{"formula": "NbPdSi", "sg": "Pnma", "case": "on the lattice of HfPdSi", "xc": "LDA", "average DOS within approximately ±0.4 eV of the Fermi level [states/eV per atom]": 0.605}
{"formula": "orthorhombic La3Y3MgIn2Al3", "sg": "Imm2, #44", "xc": "r²SCAN", "average DOS within approximately ±0.4 eV of the Fermi level [states/eV per atom]": 0.515, "maximum zone-centre phonon frequency ω_max of the modelled cell [cm⁻¹]": 224.5, "energy of mixing ΔE_mix (reference states: LaYInAl and LaYMgAl, both in space group F-43m) [meV per atom]": -5.397}
{"formula": "rhombohedral ordered Ta1.5Nb0.5V3Al", "sg": "R3m, #160", "xc": "BEEF-vdW", "average DOS within approximately ±0.4 eV of the Fermi level [states/eV per atom]": 1.126, "energy of mixing ΔE_mix (reference states: Nb2V3Al and Ta2V3Al, both in space group R-3m) [meV per atom]": 0.168}
{"formula": "monoclinic GeSi4C", "sg": "Cm, #8", "xc": "PBEsol", "average DOS within approximately ±0.4 eV of the Fermi level [states/eV per atom]": 0.151}
{"formula": "tetragonal CrFe2ScN", "sg": "P4/mmm, #123", "case": "on the lattice of MoFe2ScN", "xc": "HSE06", "average DOS within approximately ±0.4 eV of the Fermi level [states/eV per atom]": 0.352, "spin polarization near EF [%]": -23.11, "largest on-site spin moment [μ_B]": 3.004}
{"formula": "tetragonal Co2PtNiAl2", "sg": "P-4m2, #115", "xc": "HISS", "average DOS within approximately ±0.4 eV of the Fermi level [states/eV per atom]": 0.326}
{"formula": "orthorhombic SrMg4", "sg": "Fmmm, #69", "xc": "PBEsol", "average DOS within approximately ±0.4 eV of the Fermi level [states/eV per atom]": 0.631, "maximum zone-centre phonon frequency ω_max of the modelled cell [cm⁻¹]": 274.5}
{"formula": "L12 VCo3", "xc": "optB86b-vdW", "average DOS within approximately ±0.4 eV of the Fermi level [states/eV per atom]": 0.995}
{"formula": "tetragonal ZrScInAl", "sg": "I4/mmm, #139", "xc": "TPSS", "average DOS within approximately ±0.4 eV of the Fermi level [states/eV per atom]": 0.803}
{"formula": "tetragonal CoPd2Al3", "sg": "P4/mmm, #123", "xc": "r²SCAN", "average DOS within approximately ±0.4 eV of the Fermi level [states/eV per atom]": 0.365, "spin polarization near EF [%]": -2.74, "largest on-site spin moment [μ_B]": 0.814}
{"formula": "PtAg", "sg": "Fddd", "xc": "HISS", "average DOS within approximately ±0.4 eV of the Fermi level [states/eV per atom]": 0.451}
{"formula": "tetragonal Pd5Sn7", "sg": "I4mm, #107", "xc": "LDA", "average DOS within approximately ±0.4 eV of the Fermi level [states/eV per atom]": 0.396}
{"formula": "C15 TiCo2", "sg": "Fd-3m, #227", "xc": "PBEsol+SOC", "average DOS within approximately ±0.4 eV of the Fermi level [states/eV per atom]": 1.424}
{"formula": "HfZr4MoN6", "sg": "P3m1", "xc": "LDA", "average DOS within approximately ±0.4 eV of the Fermi level [states/eV per atom]": 0.389}
{"formula": "cubic SrCu5", "sg": "F-43m, #216", "xc": "r²SCAN", "average DOS within approximately ±0.4 eV of the Fermi level [states/eV per atom]": 0.478, "maximum zone-centre phonon frequency ω_max of the modelled cell [cm⁻¹]": 253.3}
{"formula": "monoclinic FePtNi10", "sg": "C2/m, #12", "case": "-2.4% uniaxial strain along [010], other dimensions held", "xc": "HSE06", "average DOS within approximately ±0.4 eV of the Fermi level [states/eV per atom]": 0.212, "spin polarization near EF [%]": -2.40, "largest on-site spin moment [μ_B]": 3.468, "total energy per atom referenced to zero strain [meV per atom]": 5.115, "axial stress under uniaxial loading (tensile positive) [GPa]": -6.152}
{"formula": "tetragonal Y2ZnIn", "sg": "I4/mmm, #139", "xc": "HSE06", "average DOS within approximately ±0.4 eV of the Fermi level [states/eV per atom]": 0.513}
{"formula": "tetragonal ordered Ta0.25Nb0.75C", "sg": "I4/mmm, #139", "xc": "N12", "average DOS within approximately ±0.4 eV of the Fermi level [states/eV per atom]": 0.343}
{"formula": "Mg4Pt3AuGa2", "sg": "C2", "xc": "r²SCAN", "average DOS within approximately ±0.4 eV of the Fermi level [states/eV per atom]": 0.298, "maximum zone-centre phonon frequency ω_max of the modelled cell [cm⁻¹]": 291.1, "energy of mixing ΔE_mix (reference states: Mg2Pt2Ga and Mg2Au2Ga, both in space group Immm) [meV per atom]": -5.926}
{"formula": "W5Mo", "sg": "Cmmm", "xc": "N12", "average DOS within approximately ±0.4 eV of the Fermi level [states/eV per atom]": 0.513}
{"formula": "hexagonal TiW2N3", "sg": "P63mc, #186", "case": "on the lattice of TiNb2N3", "xc": "TM", "average DOS within approximately ±0.4 eV of the Fermi level [states/eV per atom]": 0.521}
{"formula": "tetragonal Ca3LaFe4C4", "sg": "I4mm, #107", "case": "-1.5% biaxial strain in the (100) plane", "xc": "HSE06", "average DOS within approximately ±0.4 eV of the Fermi level [states/eV per atom]": 0.348, "total energy per atom referenced to zero strain [meV per atom]": 4.612, "average in-plane normal stress (+ tensile, − compressive) [GPa]": -3.149}
{"formula": "monoclinic tin ditelluride (SnTe2)", "sg": "P21/c, #14", "xc": "LDA", "average DOS within approximately ±0.4 eV of the Fermi level [states/eV per atom]": 0.217}
{"formula": "orthorhombic ordered Zr3.5Ti0.5CN", "sg": "Imm2, #44", "xc": "r²SCAN", "average DOS within approximately ±0.4 eV of the Fermi level [states/eV per atom]": 0.572, "maximum zone-centre phonon frequency ω_max of the modelled cell [cm⁻¹]": 594.4, "energy of mixing ΔE_mix (reference states: Zr4CN and Ti4CN, both in space group Cmmm) [meV per atom]": 27.79}